Simulation summary

Within transition-state theory on r2SCAN+rVV10, the reaction C5H7O2* + H2O → Hacac + OH* at a full inhibitor layer of acetylacetone (enol) (bound by Hacac + OH* → C5H7O2* + H2O; 2.0 per nm²) on non-crystalline TiO2 with 4.1 surface OH groups per square nanometer (in-plane cell area 1.46 nm², pressure of the gas 10 Pa) (remark: this method missed its lab check on layers' densities and losses; one patch of a glass that a learned potential made) is found to have a log10 of the first-order rate constant for desorption of the gaseous product in s⁻¹ at 250 °C of 11.4 and a decadic logarithm of the reaction probability per incident molecule at 250 °C of -5.3.
The reaction Mo(CO)6 → Mo(CO)5* + CO at a full inhibitor layer of benzotriazole (bound by benzotriazole + OH* → C6H4N3* + H2O; 2.1 per nm²), less one molecule per cell, on amorphous SiO2 with 4.1 OH per nm² (1.45 nm² cell, gas at 10 Pa) was studied in transition-state theory on r2SCAN+rVV10 (remark: not checked against measurements; one patch of a glass that a learned potential made; the reference layer relaxed to a lower form; the slab has a lower form; with estimated vibrations), where its log10 of the first-order rate constant for desorption of the gaseous product in s⁻¹ at 250 °C equals 11.8 and its decadic logarithm of the reaction probability per incident molecule at 250 °C equals -11.4.